DFT results

Y4Pd15Sn (P4/mmm)
functional: r²SCAN
nearest neighbours (Pd–Pd): 2.80 Å
nearest neighbours (Pd–Sn): 2.80 Å
nearest neighbours (Y–Pd): 2.88 Å

orthorhombic Ca2LaZn4Si4 (Immm, #71)
functional: r²SCAN
mean Bader charge (Ca): 1.40 e
mean Bader charge (La): 1.44 e
mean Bader charge (Zn): -0.17 e
mean Bader charge (Si): -0.89 e

monoclinic Sr3Zn2Ge4 (C2/m, #12)
functional: r²SCAN
states at the Fermi level per eV per atom of its element (Sr 4d): 0.26
states at the Fermi level per eV per atom of its element (Zn 3d): 0.004
states at the Fermi level per eV per atom of its element (Ge 4s): 0.029
states at the Fermi level per eV per atom of its element (Ge 4p): 0.15

Fe3Pd4Cu (I4/mmm)
functional: r²SCAN
mean interband ε2 from 800 to 2500 nm: 29

monoclinic Y6InGe2Te3 (C2/m, #12)
functional: r²SCAN+rVV10
states at the Fermi level per eV per atom of its element (Te 5p): 0.082

tetragonal BaMg9Pt2 (I4_1/amd, #141)
functional: r²SCAN
permittivity at 633 nm (ε1): -13
permittivity at 633 nm (ε2): 15

monoclinic Fr2Cd2Te3 (C2/m, #12)
functional: r²SCAN+rVV10
volume: 41.9 Å³ per atom

Fe15Ge8O36 (P-1)
functional: HSE
theoretical band gap: 1.41 eV